First-principles data

Compound, Symmetry, System, Functional, Remark, Result
hydroxylated (0001) surface of α-Al2O3 with a bridging OH density of 15.3 nm⁻², -, "surface O atom (bonded to H and 2 Al, and to Al of the adsorbate; donating 2 H bonds to O; level with the adsorbate-free surface's top heavy atom; one of 3 alike) beside intact adsorbed Al2Cl6, θ = 0.73 nm⁻²", PBEsol ΔSCF on r²SCAN+rVV10 geometries, "its lab check passed, but had no case like this; partly dissociated, with a bond stretched by over 18%", "core-level O 1s binding energy (from the vacuum level of the adsorbate-free surface, calibrated to one measured line) 536.43 eV; core-level O 1s binding-energy shift (relative to the substrate's own line) 2.09 eV"
bare monoclinic HfO2(-111), -, "surface O atom (bonded to 3 Hf, and to Ta of the adsorbate; 0.3 Å below the adsorbate-free surface's top heavy atom) beside the adsorbed product of the step Ta(NMe2)5 → Ta(NMe2)4* + NMe2*, coverage 0.76 per nm²", HSE06 ΔSCF on r²SCAN+rVV10 geometries, "its lab check passed, but had no case like this; the product may have lower forms", "core-level O 1s binding energy (from the vacuum level of the adsorbate-free surface, calibrated to one measured line) 535.70 eV; core-level O 1s binding-energy shift (relative to the substrate's own line) 0.21 eV"
"free-standing ZrO2 slab (parent phase: tetragonal P42/nmc, orientation: (101), cation layers: 6)", -, "indexed on a 3.6 × 3.6 × 5.2 Å cell, with 2 H2O taken up on each face, doped with 2 Gd for Zr and 1 O vacancy per 45 Å² cell, dopants in the outermost cation layer", r²SCAN+rVV10, not checked against measurements; sensitive to the arrangement of H; the k-mesh can miss a band edge; 4f levels left out, ionisation energy (face near the dopants) 5.66 eV; ionisation energy (far face) 6.89 eV; electron affinity (face near the dopants) 1.07 eV; electron affinity (far face) 2.29 eV; calculated band gap (counting any surface states) 4.59 eV
O vacancy in amorphous In–Sb–O with a cation ratio In:Sb of 5:1, -, -, HSE06, "a learned potential made the glass; probably too shallow; leaves out levels buried in the valence band; some of its traps are shallow in r2SCAN, and may ionise in a larger cell", standard deviation over sites of the filled Kohn-Sham defect level (charge 0) 0.39 eV
amorphous gallium-zinc oxide (2:1 Ga:Zn), -, "Ga atom (neighbours O at 1.88, 1.89, 1.90, 1.99 and 2.12 Å; nearest metal Ga at 2.88 Å; 6.07 Å from the defect) at an O vacancy holding one H (charge 0; as H on metal; the missing O was bonded to 2 Ga and 2 Zn; nearest metals Zn at 1.9 Å, Ga at 2.0 Å, Zn at 2.4 Å, Ga at 2.4 Å and Zn at 3.4 Å)", LAK on r²SCAN geometries, a learned potential made the glass; it may ionize in a larger cell; this form is never the stable one in HSE06, net s spin on the atom (in its PAW sphere) 0.007 electrons; net p spin on the atom (in its PAW sphere) 0.004 electrons; net d spin on the atom (in its PAW sphere) 0.001 electrons
hexagonal HfB2, "P6/mmm, hexagonal", "Fe dopant on a Hf site, element-rich limits at μ_i = μ_i(pure element) or where a vacancy formation energy reaches zero, other compounds neglected", PBEsol on r²SCAN geometries, not checked against measurements; may not be converged with the cell's size, "solution energy (Hf-rich, Fe from bulk Fe) 4.07 eV; solution energy (B-rich, Fe from bulk Fe) 0.83 eV"
Al on Si's site near the interface of SiO2 on the polar faces of 4H-SiC, -, "3.2 Å into the 4H-SiC from interface 1, the Si face, (0001), of 4H-SiC against SiO2, at a site bonded to 4 C", TASK, one site in one model; shallow levels aren't counted, stable charge across the gap of 4H-SiC -1 e
amorphous In2O3, -, "O atom (bonded to 3 In; 3.28 Å from the defect) at interstitial H (charge +1; as a hydroxyl; nearest metals In at 2.6 Å, In at 2.7 Å, In at 2.7 Å, In at 2.9 Å and In at 2.9 Å)", r2SCAN, such values missed their lab check; a learned potential made the glass, quadrupole coupling C_Q of ¹⁷O 2.24 MHz; field-gradient asymmetry η 0.74
"4H-SiC(000-1), with one H on each top C atom, after adsorbing 1.0 O per nm²", -, "reaction H2O(g) → O(surface) + H2(g), 0.98 nm² cell", rev-vdW-DF2//r²SCAN+rVV10, "r2SCAN+rVV10 missed its lab check on metals; a rebuilt layer, which a real surface needn't reach; on the hexagonally stacked one of this polytype's two terraces", mean reaction energy (from zero up to this coverage) 0.53 eV
amorphous oxide with a metal composition of In:Ga:Zn = 1:2:1, -, "Ga atom (bonded to 4 O; 2.88 Å from the defect) at an O vacancy holding one H (charge +1; as H on metal; the missing O was bonded to 2 Ga and 1 Zn; nearest metals Ga at 1.7 Å, Zn at 2.2 Å, Ga at 2.9 Å, Ga at 3.0 Å and Zn at 3.3 Å)", LAK on r²SCAN geometries, such values missed their lab check; a learned potential made the glass; includes a lasting rearrangement of the glass, quadrupole coupling C_Q of ⁷¹Ga -15.7 MHz
bare β-Ga2O3(010), -, "surface O atom (bonded to 2 Ga, and to Al of the adsorbate; 0.4 Å above the adsorbate-free surface's top heavy atom) beside reacted AlMe3 (split into C2H6Al (on Ga and O) and CH3 (on Ga)), coverage 0.73 per nm²", r²SCAN+rVV10, "the surface is metastable, as it has a lower form; other products may be lower", shortest bond length O-Ga 1.89 Å; longest bond length O-Ga 1.91 Å; bond length O-Al (to the adsorbate) 1.81 Å
amorphous oxide with a metal composition of In:Ga:Zn = 1:1:4, -, "O atom (bonded to 2 In and 2 Zn at 2.05 to 2.16 Å), defect-free, melt-quenched sample 5", LAK on r²SCAN geometries, such values missed their lab check; a learned potential made the glass, quadrupole coupling C_Q of ¹⁷O 2.47 MHz
the gas-phase dissociation AgCl(PMe3) → Ag(PMe3) + Cl, -, -, CCSD(T)//ωB97X-D3(BJ), not checked against measurements, bond dissociation energy at 0 K 4.53 eV
"near-interface O vacancy with 2 N substituted for 2 O beside it, for amorphous HfO2 on amorphous In2O3", -, 1.3 Å into the a-In2O3 from interface 1, HSE06, one site in one model; one charge is only metastable; the defect moves or rebonds away from this site; a nearby site is lower; a lower state of another sort isn't counted; an unsure charge correction; this method missed its lab check, transition level above valence band of amorphous In2O3 (+5/+4) 3.85 eV
the reaction Pt(CH3)3(Cp)* → Pt(CH3)2(Cp)* + CH3* on Si-terminated PtSi(011) (axes b < a < c) precovered with 2.5 H per nm², -, 1.58 nm² cell, r²SCAN+rVV10//rev-vdW-DF2, "the same calculation in rev-vdW-DF2 missed its lab check on clean surfaces' barriers; only an estimate, as no saddle converged", activation barrier from the adsorbed reactant 0.55 eV
reaction MoO(acac)2* → MoO(acac)* + acac* on Mo(111), -, acac: acetylacetonate, rev-vdW-DF2, "the saddle has no imaginary mode on a rigid slab; the barrier may be far too high, as the path may not begin at the reactant's lowest pose; DFT didn't follow the whole path", Mo-O distance in the transition state (breaking bond) 2.37 Å; net Bader charge on the adsorbate in the transition state -3.26 e; zero-point correction to the forward barrier -0.07 eV
cubic ZrC, "Fm-3m, cubic", "Mo diffusion by exchange with a vacancy, occupying the Zr lattice site, associated with a missing Zr atom", r2SCAN, not checked against measurements; a lower path may be missing; activation energies built on it missed their lab check, migration barrier (in all three dimensions) 5.67 eV; top of the highest hop in which the guest moves (above the lowest guest-vacancy pair) 5.67 eV
amorphous Ga-Zn oxide (Ga:Zn = 1:2), -, "Zn atom (bonded to 4 O; 3.82 Å from the defect) at an O vacancy holding one H (charge +1; as H on metal; the missing O was bonded to 2 Ga and 1 Zn; nearest metals Zn at 1.9 Å, Ga at 2.0 Å, Ga at 2.4 Å, Zn at 3.2 Å and Ga at 3.3 Å)", r2SCAN, "not checked against measurements; a learned potential made the glass; without the cell's charged background, about 0.2 eV higher per unit of positive charge; with the core hole its sign may differ", initial-state Zn 1s binding-energy shift (relative to its element's mean in the defect-free film) 0.14 eV; initial-state Zn 1s binding-energy shift (relative to the same atom without the defect) 0.17 eV
amorphous Ga-Zn oxide (Ga:Zn = 5:1), -, "O atom (neighbours Ga at 1.84 Å (which has 4 O), Ga at 1.93 Å (5 O), Zn at 1.97 Å (4 O)), defect-free, quenched sample 4, 1 eV broadening, energy scale calibrated to ZnO's measured peak", r²SCAN with a full core hole, such values missed their lab check; a learned potential made the glass, peak energy of the O K-edge absorption (5th of 5 peaks) 545.2 eV
monoclinic ordered Ga0.125Al0.875N, "Cm, monoclinic", "Mn at an interstitial site, atomically ordered alloy, growth limit most favourable to defect formation, manganese chemical potential of -0.39 eV measured from the element", r²SCAN with HSE06 band edges, a lower state may be missing; an unsure finite-size correction; not checked against measurements, formation energy with Fermi level at valence band top (charge +4) -0.29 eV; formation energy with Fermi level at valence band top (charge +3) 0.19 eV
gas-phase dissociation TeMe(OSiMe3) → Te(OSiMe3) + CH3, -, -, PBE0-D3(BJ)//ωB97X-D3(BJ), not checked against measurements, bond dissociation energy at 0 K 2.22 eV
amorphous oxide with a metal composition of In:Ga:Zn = 10:1:1, -, "O atom (bonded to 3 In and 1 Ga; 2.80 Å from the defect) at an O vacancy with one H 3.3 Å away (charge -1; as H on metal; the missing O was bonded to 2 Ga and 1 Zn; the metals nearest to the vacant site are Ga at 1.6 Å, In at 2.0 Å, Ga at 2.2 Å, Zn at 3.3 Å and In at 3.7 Å)", HSE06 on r²SCAN geometries, "such values missed their lab check; a learned potential made the glass; it may ionize in a larger cell; metals trap two of the electrons, and in HSE06 such forms are almost never as stable as charge +1; includes a lasting rearrangement of the glass", quadrupole coupling C_Q of ¹⁷O -2.96 MHz
a 6-atom W cluster on α-cristobalite SiO2(101) with 2.4 OSiMe3 and 2.4 OH per nm², -, "lowest form found, unreacted with the surface", HSE06+D3(BJ)//r²SCAN+rVV10, the same calculation in r2SCAN+rVV10 missed its lab check; may include a change of the surface itself; an atom lies within the surface; rests on an intact structure that is metastable against reacting with the surface, binding energy per atom against free atoms (positive if bound) 4.47 eV; energy to split into adsorbed clusters of 4 and 2 atoms 6.98 eV
a free-standing (100) film of 8 cation layers cut from rock salt (Fm-3m) AlN, -, "2×2 cell, with 3 H2O taken up on each face per 32 Å² cell", r²SCAN+rVV10, not checked against measurements; it may have no barrier to the lower form; only metastable, "mean bond length in cation layer 1 (counted from the surface, mean of both faces) 1.975 Å; mean bond length in cation layer 2 (counted from the surface, mean of both faces) 2.005 Å; mean bond length in cation layer 3 (counted from the surface, mean of both faces) 2.016 Å; mean bond length in cation layer 4 (counted from the surface, mean of both faces) 2.015 Å"